According to r2SCAN, Ag2Au3Ga2 (C2/m) has an E_f of -0.1 eV atom⁻¹.